Simulation summary

| compound | case | functional | remark | result |
|---|---|---|---|---|
| reaction Mo((CH3)3CN)2(N(CH3)2)2* → Mo((CH3)3CN)(N(CH3)2)2* + (CH3)3CN* on Si-terminated tetragonal MoSi2(112) precovered with 15.7 Si per nm² | in-plane cell area 1.65 nm² | r²SCAN+rVV10//rev-vdW-DF2 | the same calculation in rev-vdW-DF2 missed its lab check on clean surfaces' barriers; the surface itself rearranges; the layer rearranges into a lower form than its reference; the search may have missed a lower arrangement of the layer; the layer is metastable; only an estimate, as no saddle converged | reaction barrier measured from the adsorbed reactant 1.59 eV; saddle-point energy with respect to the gaseous reactant -1.76 eV |
| aluminum | vacancy adjacent to a substitutional vanadium dopant, in the lowest-energy configuration along its migration path | DFT (r2SCAN) | the same calculation in PBEsol missed its lab check | lowest eigenvalue of the elastic dipole tensor (positive for lattice expansion) -4.9 eV; median of the three elastic dipole tensor eigenvalues (positive when the crystal tends to expand) -3.9 eV; P_1 (elastic dipole principal values ordered P_1 ≥ P_2 ≥ P_3, positive for dilatation of the crystal) -3.9 eV |
| the reaction Mo(PhEt)2* + O* → Mo(cyclo[C(CHCH3)CHCHCHCHCH])(PhEt)* + OH* on Mo(110) precovered with 4.6 O per nm² | 1.75 nm² cell, PhEt: ethylbenzene | harmonic transition-state theory on RPBE//rev-vdW-DF2 | may be too fast, as any rise to the separated fragments isn't counted | lg(k_f/s⁻¹) at 200 °C, site-normalised, unit coverages -4.4; lg(k_f/s⁻¹) at 300 °C, site-normalised, unit coverages -1.4; lg(k_f/s⁻¹) at 400 °C, site-normalised, unit coverages 0.7 |
| octafluorocyclobutane adsorbed on hydroxylated anatase TiO2(001), with 4.7 terminal OH per nm² | molecular adsorbate, areal density 0.78 nm⁻² | rev-vdW-DF2//r²SCAN+rVV10 | not checked against measurements; the real surface's reconstruction is left out | E_slab+ads − E_slab − E_ads,free -0.31 eV |
| gas-phase dissociative ionization e⁻ + CuCl(SMe2) → Cu(SMe2) + Cl⁺ + 2 e⁻ | - | PBE0-D3(BJ)//ωB97X-D3(BJ) | not checked against measurements | 0 K thermochemical threshold energy 17.87 eV |
| P at a (11-22)[1-100] STGB in hcp Ru | sitting substitutionally on Ru positions, solute excess counted as 4.23 solute atoms per nm² | r²SCAN + Landauer transport | this method missed its lab check on pure metals' clean boundaries; may not be converged | solute-induced increase in specific grain boundary resistance 0.341 fΩ m²; specific resistance 0.733 fΩ m²; average probability of electron reflection 55.2 %; area-normalised Landauer conductance, G/A 0.7524 ×10¹⁵ S/m² |
| amorphous In-Ga-Zn oxide (In:Ga:Zn = 2:2:1) | O atom (bonded to 1 In, 1 Ga and 1 Zn; to 1 In, 1 Ga and 2 Zn without the defect; 3.66 Å from the defect) at interstitial H (charge -1; as a hydroxyl; nearest metals Zn at 2.3 Å, Zn at 2.4 Å, Ga at 2.7 Å, Zn at 2.7 Å and Ga at 2.7 Å) | LAK on r²SCAN geometries | such values missed their lab check; a learned potential made the glass; the structure isn't a minimum in HSE06; metals trap two of the electrons, and in HSE06 such forms are almost never as stable as charge +1 | ¹⁷O quadrupolar coupling constant C_Q 5.56 MHz |
| GaN (P63mc) with O on 2.08% of the N sites (9.2×10²⁰ cm⁻³) | periodic array of neutral dopants, at the undoped r2SCAN lattice, no spin-orbit coupling | TASK on r²SCAN geometries | the same calculation in HSE06 missed its lab check | calculated change in E_g on adding as many electrons to the undoped host in jellium -0.034 eV; optical band gap widening (undoped host, same electron concentration, jellium background) 1.285 eV; conductivity effective mass of the undoped host with an equal electron concentration in jellium 0.405 m0; unscreened plasma energy ħω_p of the undoped host at the same electron density in jellium 1.76 eV |